Computed values

amorphous oxide with a metal composition of In:Ga:Zn = 3:1:2, 96 O atoms, defect-free, quenched sample 1 | r2SCAN (remark: such values missed their lab check; a learned potential made the glass) | mean abs(C_Q) of O-17 over all sites: 3.37 MHz | average magnitude of C_Q(¹⁷O) for the 38 O atoms bonded to 3 metals: 4.78 MHz | average magnitude of C_Q(¹⁷O) for the 58 O atoms bonded to 4 metals: 2.44 MHz
carbon in place of silicon close to where SiO₂ meets the polar surfaces of the 4H polytype of SiC, 0.8 Å into the 4H-SiC from interface 1, the Si face, (0001), of 4H-SiC against SiO2 | TASK (remark: one site in one model; the same calculation in HSE06 missed its lab check) | (0/-2) charge transition level above the VBM of 4H-SiC: 2.56 eV
hydroxylated (0001) surface of α-Al₂O₃ with a bridging OH density of 15.3 nm⁻², reaction O-H* + TiCl4 → O-TiCl3* + HCl (first ligand exchange), 1.37 nm² cell | transition-state theory on rev-vdW-DF2//r²SCAN+rVV10 (remark: r2SCAN+rVV10 missed its lab check on barriers; the products lie above the transition state) | log10 of the rate constant in s⁻¹ from an intermediate at 100 °C: 6.4 | log10 of the rate constant in s⁻¹ from an intermediate at 200 °C: 7.9 | log10 of the rate constant in s⁻¹ from an intermediate at 300 °C: 8.8 | log10 of the rate constant in s⁻¹ from an intermediate at 400 °C: 9.5
cubic LiRuGa₂ in Fm3̄m, r2SCAN structure | r2SCAN | ρ₀λ figure of merit in the constant-mean-free-path approximation: 8.76 ×10⁻¹⁶ Ω m²
Cu(111) (clean surface), reaction HfI4 → HfI3* + I* at a full inhibitor layer of butanethiol (bound by BuSH → C4H9S* + ½ H2; 6.1 per nm²), less one molecule per cell,, 1.48 nm² cell | optB88-vdW//r²SCAN+rVV10 (remark: not checked against measurements; includes a rearrangement of the surface; the inhibitors move aside, over an unknown barrier) | final-state energy with products adsorbed, relative to reactants at infinite separation: 0.10 eV
antipolar orthorhombic (Pbca) ZrO₂ with Al on 6.25% of cation sites, compensating vacancies on 1.56% and uncompensated vacancies on 3.12% of O sites, stress-free, one quasi-random Zr30Al2O61 cell | LDA (remark: not checked against measurements) | calculated bandgap energy (counting any defect levels): 1.02 eV
orthorhombic ZrSi in Cmcm, O at an interstitial site | r²SCAN + defect scattering theory (remark: not checked against measurements) | orientationally averaged specific residual resistivity (dilute limit): 22.2 μΩ cm per at.% | a-axis residual resistivity per atomic percent in the dilute limit: 28.0 μΩ cm per at.% | b-axis residual resistivity per atomic percent in the dilute limit: 20.4 μΩ cm per at.% | Δρ_0,c per at.% in the dilute limit: 18.2 μΩ cm per at.%
cubic BN in F4̄3m, 1/2[11̄0](111) slip, in the shuffle set, with 10×10²⁰ free holes per cm³ | HSE06 on r²SCAN geometries (remark: not checked against measurements) | γ_us (normal relaxation only): 7486 mJ/m²
transition state of the gas-phase ligand exchange SiH3N(CH3)2 + Al(N(CH3)2)3 → SiH2(N(CH3)2)2 + AlH(N(CH3)2)2, singlet path | ωB97X-D3(BJ) | r(Si–H) for the bond being broken: 1.81 Å | Mayer bond order for the Si-H bond being cleaved: 0.35 | r(Al–N) for the bond being broken: 2.53 Å | Mayer bond order for the Al-N bond being cleaved: 0.22 | incipient Si–N bond distance: 1.76 Å | Mayer bond order of the incipient Si···N bond: 0.99
amorphous oxide with a metal composition of In:Ga:Zn = 1:3:6, H atom (neighbours Ga at 1.59 Å (which has 3 O); nearest O at 2.70 and 2.84 Å) at an O vacancy holding two H (charge +2; as one H on metal and a hydroxyl; the missing O was bonded to 1 Ga and 3 Zn; nearest metals Ga at 1.8 Å, Zn at 2.1 Å, Zn at 2.3 Å, Zn at 2.8 Å and Zn at 3.3 Å) | r2SCAN (remark: such values missed their lab check, which had only other elements; a learned potential made the glass; the structure isn't a minimum in HSE06) | ²H quadrupole coupling C_Q (eQV_zz/h): 0.067 MHz | asymmetry parameter of the nuclear quadrupole interaction: 0.03
lanthanum- and cerium-doped Pca2_1 HfO₂ with the two dopants on 6.25% and 3.12% of the cation sites respectively and 1.56% of the O sites vacant for charge compensation, stress-free, one quasi-random Hf29La2CeO63 cell | r²SCAN+rVV10 | cell volume normalized per cation site: 34.04 Å3 | average polar distortion amplitude per anion, measured from the fluorite positions: 0.265 Å
sinoite (Si₂ON₂), Pt at an interstitial site | G0W0@r²SCAN + r²SCAN relaxation energies (remark: a lower state may be missing; spin-orbit coupling matters here, and is left out; less sure for a partly filled d or f shell; a charge may not be stable; an unsure finite-size correction; the carriers may be the host's own; the host's gap may be too narrow; not converged with the cell's size; not checked against measurements) | (2-/4-) CTL above the VBM: 7.22 eV
amorphous oxide with a metal composition of In:Ga:Zn = 3:2:1, H atom (neighbours Ga at 1.70 Å (which has 4 O), In at 1.79 Å (5 O); nearest O at 2.39 and 2.43 Å) at an O vacancy holding one H (charge -1; as H on metal; the missing O was bonded to 2 In and 2 Ga; nearest metals In at 2.0 Å, In at 2.3 Å, Ga at 2.3 Å, Ga at 2.3 Å and In at 2.9 Å) | LAK on r²SCAN geometries (remark: such values missed their lab check, which had only other elements; a learned potential made the glass; it may ionize in a larger cell; metals trap two of the electrons, and in HSE06 such forms are almost never as stable as charge +1) | ²H quadrupole coupling C_Q (eQV_zz/h): 0.089 MHz | asymmetry parameter of the nuclear quadrupole interaction: 0.18
gaseous Ti(NMe2)3, name: tris(dimethylamido)titanium | binary-encounter-Bethe (BEB) theory on Hartree-Fock orbitals with an ωB97M-V threshold (remark: not checked against measurements; Hartree-Fock's electronic state may differ from DFT's) | total ionization cross section at an incident electron energy of 50 eV: 25.5 Å² | total ionization cross section at an incident electron energy of 70 eV: 27.1 Å² | total ionization cross section at an incident electron energy of 100 eV: 26.6 Å² | total ionization cross section at an incident electron energy of 200 eV: 21.3 Å² | total ionization cross section at an incident electron energy of 500 eV: 12.6 Å² | total ionization cross section at an incident electron energy of 1000 eV: 7.64 Å²
H-covered In0.5Ga0.5P(001)-2×2, band of the bend of PH bonded to Ga, In and P (the lower in wavenumber of 2 such; one mode per cell) at the reacting site before the step PH3(g) + H* → PH2* + H2(g) (at a surface P atom; with one H on each dimer), 1.3 nm² cell | PBEsol (remark: not checked against measurements; rough, from few k-points) | absolute IR intensity A per cell (E ∥ surface, both directions summed): 180 km/mol
surface reaction CH₃CHC(ads) + O(ads) → CH₂CHC(ads) + OH(ads) on Co(0001) | RPBE//rev-vdW-DF2 | activation energy relative to the separately adsorbed reactants: 1.13 eV